Task: estimate the BLYP result for MgIn<sub>2</sub>Te<sub>4</sub> [P-42m].
Answer: ΔH<sub>f</sub> -0.60 eV per atom

Task: estimate the SCAN result for Ba<sub>2</sub>SrSc<sub>4</sub>O<sub>9</sub> [R-3m] (remark: doubtful: it includes the strain energy of another functional's geometry).
Answer: ΔH<sub>f</sub> -3.58 eV per atom

Q: What does HSE06 give for MgTiAu<sub>4</sub> [Cmmm]?
A: The ΔH<sub>f</sub> is -0.49 eV per atom.

Task: estimate the PBEsol result for Pt<sub>3</sub>S<sub>2</sub>SeOTe<sub>2</sub> [Cm].
Answer: ΔH<sub>f</sub> -0.34 eV per atom

Q: What does r2SCAN+D3(BJ) give for NaCd<sub>2</sub>InSe<sub>2</sub>S<sub>2</sub> [Fmm2] (remark: doubtful: it includes the strain energy of another functional's geometry)?
A: The ΔH<sub>f</sub> is -0.91 eV per atom.

Task: estimate the PBEsol result for TiRuW2N4 [Pmm2].
Answer: ΔH<sub>f</sub> -0.54 eV per atom

Q: What does PET-OMat-S (machine-learned potential) give for AlSi3C3N [Pm]?
A: The ΔH<sub>f</sub> is -0.51 eV per atom.

Task: estimate the PET-MAD-S 1.6 (machine-learned potential) result for Al<sub>7</sub>AsSb<sub>6</sub> [R3m].
Answer: ΔH<sub>f</sub> -0.29 eV per atom

Q: What does PBEsol give for CaGa2As2 [R-3m]?
A: The ΔH<sub>f</sub> is -0.63 eV per atom.

Task: estimate the rMS-RPBEl result for Mg<sub>2</sub>SnGeP<sub>4</sub> [I-4].
Answer: ΔH<sub>f</sub> -0.33 eV per atom

Task: estimate the LDA result for Sr2N2Cl [C2/c] (remark: doubtful: it includes the strain energy of another functional's geometry).
Answer: ΔH<sub>f</sub> -1.51 eV per atom

Task: estimate the r2SCAN result for K<sub>2</sub>Ti<sub>2</sub>O<sub>5</sub> [C2/m].
Answer: ΔH<sub>f</sub> -2.92 eV per atom

Q: What does r2SCAN+D3(BJ) give for Y<sub>4</sub>O<sub>4</sub>I<sub>3</sub>Br [Cm]?
A: The ΔH<sub>f</sub> is -3.19 eV per atom.

Q: What does MACE-MPA-0 (machine-learned potential) give for LaIrCuZn [R3m]?
A: The ΔH<sub>f</sub> is -0.41 eV per atom.

Task: estimate the PBEsol result for YCuP [P-6m2].
Answer: ΔH<sub>f</sub> -1.10 eV per atom

Task: estimate the PET-MAD-S 1.6 (machine-learned potential) result for Au<sub>2</sub>Al<sub>3</sub> [P-3m1].
Answer: ΔH<sub>f</sub> -0.36 eV per atom

Q: What does LAK give for HfZrRh2As2 [R3m]?
A: The ΔH<sub>f</sub> is -1.04 eV per atom.

Task: estimate the PET-MAD-S 1.6 (machine-learned potential) result for PtZn2 [I4/mmm].
Answer: ΔH<sub>f</sub> -0.41 eV per atom

Task: estimate the PBEsol result for DyCu3Ga2 [P6/mmm].
Answer: ΔH<sub>f</sub> -0.34 eV per atom

Task: estimate the optPBE-vdW result for In5Cu [P-3m1].
Answer: ΔH<sub>f</sub> 0.05 eV per atom

Q: What does r2SCAN+SOC give for CaCu<sub>2</sub>Au<sub>3</sub> [P6/mmm]?
A: The ΔH<sub>f</sub> is -0.37 eV per atom.

Task: estimate the rev-vdW-DF2 result for InAlS<sub>3</sub> [R3m].
Answer: ΔH<sub>f</sub> -0.92 eV per atom

Q: What does PBEsol give for ordered CdS$_{0.25}$Se$_{0.25}$Te$_{0.5}$ [Amm2, no. 38]?
A: The ΔH<sub>f</sub> is -0.46 eV per atom.

Q: What does HSE06 give for ordered Mo<sub>0.25</sub>W<sub>0.75</sub>N [Amm2] (remark: doubtful: it includes the strain energy of another functional's geometry)?
A: The ΔH<sub>f</sub> is -0.09 eV per atom.